{"compound": "TiSiC2", "space_group": "P3m1", "method": "PBE", "single-crystal elastic constant C33 [GPa]": 350.9, "single-crystal elastic constant C44 [GPa]": 33.07, "isotropic Poisson ratio (VRH)": 0.331, "isotropic aggregate VP [km/s]": 8.843, "isotropic aggregate VS [km/s]": 4.449, "θD from the mean sound velocity [K]": 651.9}
{"compound": "NbCrSe4", "space_group": "P-6m2", "method": "rVV10", "remark": "doubtful", "single-crystal elastic constant C33 [GPa]": 51.71, "single-crystal elastic constant C44 [GPa]": 8.61, "isotropic Poisson ratio (VRH)": 0.290}
{"compound": "TiTl2F6", "space_group": "P-3m1", "method": "r2SCAN", "single-crystal elastic constant C33 [GPa]": 45.56, "single-crystal elastic constant C44 [GPa]": 13.71, "isotropic Poisson ratio (VRH)": 0.353, "isotropic aggregate VP [km/s]": 2.811, "isotropic aggregate VS [km/s]": 1.338, "θD from the mean sound velocity [K]": 177.8}
{"compound": "PdLaSb2", "space_group": "P4/nmm", "method": "PBEsol", "single-crystal elastic constant C33 [GPa]": 96.64, "single-crystal elastic constant C44 [GPa]": 32.05, "isotropic Poisson ratio (VRH)": 0.306, "isotropic aggregate VP [km/s]": 3.726, "isotropic aggregate VS [km/s]": 1.972, "θD from the mean sound velocity [K]": 224.9}
{"compound": "SnGeSb4Te8", "space_group": "R-3m", "method": "rVV10", "single-crystal elastic constant C33 [GPa]": 45.76, "single-crystal elastic constant C44 [GPa]": 28.41}
{"compound": "TiBa2O4", "space_group": "I4/mmm", "method": "PBE", "single-crystal elastic constant C33 [GPa]": 156.6, "single-crystal elastic constant C44 [GPa]": 43.30, "isotropic Poisson ratio (VRH)": 0.271, "isotropic aggregate VP [km/s]": 5.476, "isotropic aggregate VS [km/s]": 3.070, "θD from the mean sound velocity [K]": 405.4}
{"compound": "Zn5CdSe6", "space_group": "P3m1", "method": "LDA", "single-crystal elastic constant C33 [GPa]": 131.1, "single-crystal elastic constant C44 [GPa]": 22.07}
{"compound": "Mg5ZnO6", "space_group": "P4/mmm", "method": "PBEsol", "single-crystal elastic constant C33 [GPa]": 292.7, "single-crystal elastic constant C44 [GPa]": 132.4}
{"compound": "YLuO3", "space_group": "P3m1", "method": "PBEsol", "single-crystal elastic constant C33 [GPa]": 192.3, "single-crystal elastic constant C44 [GPa]": 91.68, "isotropic Poisson ratio (VRH)": 0.358, "isotropic aggregate VP [km/s]": 5.270, "isotropic aggregate VS [km/s]": 2.480, "θD from the mean sound velocity [K]": 356.1}
{"compound": "MoWS3Se", "space_group": "P3m1", "method": "PBE+D3(BJ)", "single-crystal elastic constant C33 [GPa]": 65.74, "single-crystal elastic constant C44 [GPa]": 21.70, "isotropic Poisson ratio (VRH)": 0.200}
{"compound": "AlGaInAs3", "space_group": "P3m1", "method": "r2SCAN", "single-crystal elastic constant C33 [GPa]": 138.5, "single-crystal elastic constant C44 [GPa]": 34.58, "isotropic Poisson ratio (VRH)": 0.257, "empirically estimated Vickers hardness [GPa]": 5.853, "isotropic aggregate VP [km/s]": 4.921, "isotropic aggregate VS [km/s]": 2.813}
{"compound": "InGaSe3", "space_group": "R32", "method": "r2SCAN", "single-crystal elastic constant C33 [GPa]": 110.8, "single-crystal elastic constant C44 [GPa]": 13.21, "isotropic Poisson ratio (VRH)": 0.370, "isotropic aggregate VP [km/s]": 4.045, "isotropic aggregate VS [km/s]": 1.835, "θD from the mean sound velocity [K]": 214.6}